Calculated properties

| formula | space group | system | theory | result |
|---|---|---|---|---|
| dysprosium oxide Dy<sub>2</sub>O<sub>3</sub> | Ia-3 | K in an interstitial position | r2SCAN meta-GGA | Bader charge of the K atom (defect charge +1) 0.73 e |
| sphalerite ZnSe | - | K on the Zn site | r2SCAN meta-GGA | Bader charge of the K atom (defect charge +1) 0.79 e; Bader charge of the K atom (defect charge -1) 0.75 e |
| rhombohedral BaTiO<sub>3</sub> | - | K on the Ba site | r2SCAN meta-GGA | Bader charge of the K atom (defect charge +1) 0.84 e; Bader charge of the K atom (defect charge -1) 0.83 e |